Crystal	Symmetry	Case	Theory	Remark	Result	experiment
Ba2TiSnS6	P4mm	-2.4% biaxial strain in the (001) plane	SevenNet-0 (machine-learned potential)	-	atomic volume 26.5 A^3/atom	-
Al2BiSbO8	Immm	-	MACE-MPA-0 (machine-learned potential)	-	softest optical mode frequency at q = 0 (negative if unstable) 82.45 cm⁻¹	-
monoclinic ordered In$_{0.5}$Ga$_{0.5}$Te$_{0.5}$S$_{0.5}$	Pm	ordered, space group Pm, 0% unlike pairs	evGW0@PBEsol	-	theoretical band gap 0.93 eV	-
orthorhombic Al$_2$AsInP$_2$	Imm2	-	DFT (r2SCAN)	-	direction-averaged hole mass m$_h$ (harmonic mean) 0.291 m0	-
monoclinic ordered HgS$_{0.4}$Se$_{0.4}$Te$_{0.2}$	C2/m	-	DFT (r2SCAN)	-	volumetric mass density 9.293 g/cm^3; average nearest-neighbor distance ⟨d$_{NN}$⟩ 2.699 Å; lattice parameter a 13.67 Å; unit cell dimension b 4.075 Å; length of lattice vector c 10.00 Å; lattice angle β of the conventional cell 119.8 °	-
monoclinic Ag$_6$O$_7$Si$_2$	P2/c	-	PBEsol+D3	-	theoretical minimum direct energy gap 0.491 eV	-
cubic Cl$_2$Po	Fm$\bar{3}$m	-	hybrid DFT (HSE06)	-	N(E) within ~0.2 eV of E$_F$ 0.922 states/eV per atom; average Fermi velocity 5.188 10⁵ m/s; energy relative to the P4/mmm phase 238.9 meV atom⁻¹	-
tetragonal C$_2$Ca	I4/mmm	+4.5% biaxial strain in (001), no Poisson relaxation	optB88-vdW	-	electron effective mass m* 0.48 m0	-
Ta5W4Mo	P4/mmm	-	rev-vdW-DF2	-	atomic volume 16.7 A^3/atom	-
ZrTi2Si2	P4/mbm	-3% uniaxial strain along [001]	DFT (r2SCAN)	-	atomic volume 16.0 A^3/atom	-
Ti2TaMoCu2	P4mm	-	hybrid DFT (HSE06)	-	heat of formation -0.14 eV per atom	-
monoclinic ordered IrSnSe$_{0.5}$S$_{0.5}$	Pc	-	hybrid DFT (HSE06)	-	electron effective mass m* 2.37 m0	-
trigonal Al$_4$As$_6$BIn	P3m1	-	revPBE0	-	atomic volume 22.4 A^3/atom	-
1T-TaTe2	P-3m1	-	r2SCAN+D3(BJ)	-	N(E) within ~0.2 eV of E$_F$ 0.577 states/eV per atom; average Fermi velocity 5.176 10⁵ m/s	-
cubic Ba$_2$LaO$_6$Sb	Fm$\bar{3}$m	in the unit cell of Ba$_2$DySbO$_6$	DFT (r2SCAN)	-	electron effective mass m* 0.54 m0	-
orthorhombic Li$_3$PSe$_4$	Pmn2$_1$	-	DFT (PBEsol)	-	theoretical band gap 1.83 eV	-
hexagonal BaCu$_2$Ru$_3$	P6/mmm	-	DFT (PBEsol)	-	incompressibility 151 GPa	-
monoclinic CGe$_{10}$Si	Cm	under an applied pressure of 2 GPa	hybrid DFT (HSE06)	-	atomic volume 20.1 A^3/atom	-
rhombohedral S$_3$Te$_4$Zn$_7$	R3m	-	Stillinger-Weber (force field)	without LO-TO splitting	highest Γ-point phonon frequency 436 cm⁻¹	-
PdCoNiAuIn6	Pm	-3% biaxial strain in the (001) plane	PET-OMat-S (machine-learned potential)	-	atomic volume 19.5 A^3/atom	-
trigonal Al$_6$CaEu$_2$Ge$_6$	P$\bar{3}$1m	ε$_{biax}$ = -4.5% in the (0001) plane	MACE-MPA-0 (machine-learned potential)	-	atomic volume 21.3 A^3/atom	-
Sc3HfAg4	P4/mmm	-	BLYP	-	theoretical band gap 0.00 eV	-
tetragonal Cl$_5$Cs$_2$In	P4/mmm	under uniaxial strain of +1% in the [100] direction	DFT (PBEsol)	-	electron effective mass m* 0.63 m0	-
monoclinic Al$_2$Au$_2$Ba	C2/m	under an applied pressure of 0.5 GPa	DFT (LDA)	-	N(E) within ~0.2 eV of E$_F$ 0.646 states/eV per atom	-
S	P21/c	-3.6% uniaxial strain along [001]	HSE06+D3	-	lattice parameter a 10.77 Å; unit cell dimension b 7.481 Å; length of lattice vector c 15.68 Å; volumetric mass density 1.941 g/cm^3; average nearest-neighbor distance ⟨d$_{NN}$⟩ 2.034 Å; shortest S–neighbor distance in the first coordination shell 2.031 Å	unstrained S (α, orthorhombic, Fddd): density = 2.09 g/cm³ (298 K)
La2S2HF	P-6m2	-	DFT (PBEsol)	-	Θ$_D$ (elastic) 385.7 K	-
MgAl2SnO6	P-3m1	at 3 GPa	SCAN+rVV10	-	theoretical minimum direct energy gap 0.464 eV	-
tetragonal FeMnNiPt	P4mm	-	rSCAN	not the ground state	N(E) within ~0.2 eV of E$_F$ 0.833 states/eV per atom; average Fermi velocity 2.935 10⁵ m/s; spin polarization around the Fermi energy -64.75 %; maximum site-projected spin moment 3.974 μ_B	-
orthorhombic AsPSnZn	I2$_1$2$_1$2$_1$	under uniaxial strain of +3.6% in the [100] direction	DFT (r2SCAN)	-	theoretical minimum direct energy gap 0.602 eV	-
tetragonal CoCu$_6$Ni	P4/mmm	-	PET-OMat-S (machine-learned potential)	-	heat of formation 0.09 eV per atom	-
hexagonal GaLaNi$_2$	P6$_3$/mmc	-	DFT (r2SCAN)	-	lattice parameter a 4.185 Å; length of lattice vector c 9.604 Å; volumetric mass density 7.433 g/cm^3; average nearest-neighbor distance ⟨d$_{NN}$⟩ 2.538 Å	-
monoclinic CoI$_3$	C2/m	[010] axis strained by +1.6%, remaining dimensions unchanged	hybrid DFT (HSE06)	-	theoretical band gap 1.61 eV	-